First-principles data

EtSH adsorbed on α-quartz SiO2(0001) with 9.7 F per nm², molecular adsorbate, areal density 0.70 nm⁻²
functional: r2SCAN+rVV10
net Bader charge on the adsorbate: 0.04 e
vacuum level shift on adsorption: -0.19 eV

isolated Pb adatom on single-layer WSe2
functional: transition-state theory on rev-vdW-DF2 with r2SCAN+rVV10's prefactor
remark: the same calculation in r2SCAN+rVV10 missed its lab check on barriers
rate per path of hopping in the easiest direction (25 °C): 1.3e+08 s⁻¹
rate per path of hopping in the easiest direction (100 °C): 6.4e+08 s⁻¹
rate per path of hopping in the easiest direction (250 °C): 3.9e+09 s⁻¹
rate per path of hopping in the easiest direction (400 °C): 1.1e+10 s⁻¹

aqueous cleavage of the Ge-Ge bond of Ge(OGeH3)3-GeH3 (a cluster model of germanium under its native oxide) by F⁻, associative attack at 1 molar etchant, with 3 more water molecules included explicitly
functional: ωB97M-V/SMD//B3LYP-D4
remark: this method missed its lab check; no saddle was found, so a constrained structure stands in for it
Gibbs energy of the second transition state relative to the separated reactants (Ge-Ge breaks, 25 °C): 130.4 kJ/mol

decomposition of Rh(CO)2* to Rh(CO)* + CO* on Al(CH3)-covered Al/Rh-terminated RhAl(110) at 5.9 Al(CH3)/nm², 1.01 nm² surface supercell
functional: RPBE//rev-vdW-DF2
remark: the saddle has no imaginary mode on a rigid slab
activation barrier from the adsorbed reactant: 0.59 eV
energy of the transition state less that on the clean surface, both relative to the gas: 0.49 eV

quartz-type germanium dioxide, hafnium–phosphorus defect pair (Hf_Ge–P_Ge), ground-state configuration in each charge state
functional: DD-r2SCAN
remark: not checked against measurements
relaxation volume (charge +1, Fermi level at the valence band top): 8.9 Å³
relaxation volume (charge +1, Fermi level at the conduction band bottom): 16.5 Å³
slope of the formation energy with tensile biaxial strain in the (001) plane (charge +1, Fermi level at the valence band top): -36 meV/%
slope of the formation energy with tensile strain under uniaxial stress along [100] (charge +1, Fermi level at the valence band top, minimum over orientations): -42 meV/%
slope of the formation energy with tensile strain under uniaxial stress along [100] (charge +1, Fermi level at the valence band top, maximum over orientations): 38 meV/%

reaction Rh(CH2CHCH2)(CO)2* → Rh(CO)2* + CH2CHCH2* on Si-terminated MnP-type RhSi(011) (axes b < a < c) precovered with 7.6 CH3 per nm², 1.58 nm² surface supercell
functional: rev-vdW-DF2
remark: this method missed its lab check on clean surfaces' barriers; the saddle has no imaginary mode on a rigid slab; the layer rearranges into a higher form than its reference, and a lower one may exist; the search may have missed a lower arrangement of the layer
energy of the transition state relative to the gas-phase reactant: -0.45 eV
energy of the transition state less that on the clean surface, both relative to the gas: 2.22 eV

hafnium oxide (HfO2) in Pca21, magnesium–silicon defect pair (Mg_Hf–Si_Hf), charge -2, C1 symmetry, atom: the defect's Si, with 5 O as neighbours
functional: r2SCAN
remark: the structure may be metastable in r2SCAN
on-site force constant (stiffest axis, with all other atoms held): 34.7 eV/Å²
on-site force constant (middle axis, with all other atoms held): 24.0 eV/Å²
on-site force constant (softest axis, with all other atoms held): 20.8 eV/Å²

amorphous In-Ga-Zn oxide (In:Ga:Zn = 1:4:1), O atom (bonded to 3 Ga and 1 Zn; 3.68 Å from the defect) at interstitial H (charge +1; as a hydroxyl; nearest metals Ga at 2.5 Å, Ga at 2.6 Å, Ga at 2.6 Å, Ga at 3.1 Å and Ga at 3.2 Å)
functional: r2SCAN
remark: not checked against measurements; a learned potential made the glass; without the cell's charged background, about 0.2 eV higher per unit of positive charge; with the core hole its sign may differ
initial-state O 1s binding-energy shift (relative to its element's mean in the defect-free film): -0.10 eV
initial-state O 1s binding-energy shift (relative to the same atom without the defect): 0.05 eV

cubic yttrium oxide, tin substitutional on yttrium, Y site in a shell of 6 O, mean radius 2.28 Å, charge states -1 and -2 with net moments of 0 μB and 1 μB respectively
functional: DD-r2SCAN + one-dimensional multiphonon theory with HSE06 coupling
remark: one charge is never the lowest (negative U); from an extrapolated curve; such values missed their lab check badly, and real capture can be far faster
direct multiphonon capture cross-section at 300 K (electron capture at charge -1): 5.3e-19 cm²

silicon carbodiimide nitride (Si2CN4) in Aea2, titanium at an interstitial site
functional: r2SCAN with HSE06 band edges
remark: a lower state may be missing; less sure for a partly filled d or f shell; the host's gap may be too narrow
transition level above valence band (+1/0): 2.68 eV
transition level below conduction band (+1/0): 3.09 eV
transition level above valence band (0/-1): 3.76 eV
transition level below conduction band (0/-1): 2.02 eV
transition level above valence band (-1/-2): 4.18 eV
transition level below conduction band (-1/-2): 1.59 eV

substrate-free ZrO2 film with a thickness of 6 cation layers, cut parallel to the (001) plane of the polar Pca21 crystal, P along [001], 1×2 supercell, 2 each of OH⁻ on the (+) polar surface and H⁺ on the (−) polar surface, Zr-site doping with 2 La plus 1 O vacancy per 53 Å² supercell, La in cation layer 1 counted from the (+) surface
functional: PBEsol on r2SCAN+rVV10 geometries
remark: the same calculation in r2SCAN+rVV10 missed its lab check; the doped film is only metastable with the dopants in the middle; includes a rearrangement of a face with the dopants in the middle
segregation energy from the film's middle (negative if favorable): -0.675 eV per La

pentatitanium trisilicide (Ti5Si3) in P63/mcm, vacancy-assisted calcium migration, occupying the Ti lattice site, associated with a missing Ti atom
functional: optB86b-vdW on r2SCAN geometries
remark: not checked against measurements; an upper bound; activation energies built on it missed their lab check
migration barrier (along [001]): 2.75 eV
upper bound on the migration barrier (in all three dimensions): 3.82 eV
top of the highest hop in which the guest moves (above the lowest guest-vacancy pair): 1.16 eV

Re in P63/mmc, Zn migration by the vacancy mechanism, on Re's site, paired with a vacancy of Re
functional: PBEsol on r2SCAN geometries
remark: not checked against measurements
migration barrier (in all three dimensions): 1.84 eV
top of the highest hop in which the guest moves (above the lowest guest-vacancy pair): 1.27 eV
solute-vacancy binding energy (positive if they attract): 0.22 eV

4H-silicon carbide, carbon–oxygen defect pair (C_Si–O_C), 4H polytype, charge +1, Cs symmetry, local vibrational mode: the highest of 3, mostly of atoms other than the defect's C and O, in a phonon gap
functional: RPBE at r2SCAN's lattice
remark: its lab check passed, but had no case like this
harmonic wavenumber: 711 cm-1

F⁻ attack on a SiF3-OSiH3 cluster representing SiO2 with Si–O bond rupture in aqueous medium, without additional explicit water molecules, etchant 1 mol L⁻¹, associative route
functional: PBE0-D3(BJ)/SMD//B3LYP-D4
remark: this method missed its lab check; the vibrations don't confirm a saddle; with so few waters the separated reactants lie too high, so the etchant seems too reactive
Gibbs energy of the first transition state relative to the separated reactants (Si-F forms, 25 °C): 20.1 kJ/mol

amorphous Ta2O5 with 4.7 OH per nm², etch step HF(g) → F (on 1 Ta) + H (on 1 OH) (HF splitting its H-F bond, starting over Ta and O), 1.27 nm² cell
functional: r2SCAN+rVV10
remark: one patch of a glass that a learned potential made; the surface is metastable, as it has a lower form
highest occupied level of the slab (before the step, relative to vacuum): -6.64 eV
lowest unoccupied level of the slab (before the step, relative to vacuum): -2.91 eV
change in the cell's outward dipole (at the transition state, from the surface before the step): 0.06 e Å